Calculated properties

Q: What does r2SCAN+U give for FeAsO$_4$ (Cmcm) (element: Li)?
A: The average Li binding energy at interstitial sites is 3.25 eV per atom, the mean lithium intercalation potential is 3.25 V, the volume increase of the Li-filled structure relative to the unfilled host is 9.3 %, the incorporated Li content x (atoms/f.u.) is 1 and the average Li intercalation voltage is 3.25 V.

Q: What does r2SCAN+rVV10 give for LaAgCdSb2 (P3m1)?
A: The enthalpy of formation is -0.65 eV per atom.

Q: What does DFT-r2SCAN give for LiEuBi (Pnma)?
A: The B$_0$ is 33 GPa.

Task: estimate the r2SCAN+rVV10 result for Mn4CrS5 (I-4).
Answer: computed VBM–CBM gap 0.36 eV

Task: estimate the DFT-r2SCAN result for BaMn$_2$Bi$_2$ (I4/mmm).
Answer: magnetization M 0.00 μ_B/atom

Q: What does DFT-PBEsol give for EuYO3 (P3m1)?
A: The energy to promote an f electron to empty band states (Hubbard-I limit) is 7.9 eV.

Task: estimate the DFT-PBE result for Cs$_4$KAu$_5$ (P3m1).
Answer: cell volume per atom 52.4 A^3/atom

Task: estimate the r2SCAN+rVV10 result for Mn$_3$NiN (P4/nmm).
Answer: max. atomic moment 3.46 μB, μ$_{0M}$ 0.00 T, absolute spin polarisation at the Fermi level 0.0 % and energy by which FM order is favored over the best competing order -232 meV per magnetic atom

Q: What does DFT-r2SCAN give for Ba$_2$ZrSnO$_6$ (P4/mmm)?
A: The mass per unit volume is 6.65 g/cm^3, the ΔE vs. competing phases is 16 meV atom⁻¹ and the cohesive energy is 6.05 eV per atom.

Task: estimate the r2SCAN+rVV10 result for Cr$_3$S$_2$Cl$_2$ (P$\bar{1}$).
Answer: cell volume per atom 18.9 A^3/atom

Task: estimate the DFT-PBE result for La8Ni4Al4I3 (P-6m2).
Answer: cell volume per atom 30.9 A^3/atom

Q: What does DFT-r2SCAN give for LaBiIrO$_6$ (P$\bar{1}$)?
A: The stabilisation of the most favourable collinear or non-collinear magnetic structure with respect to FM is 183 meV per magnetic atom.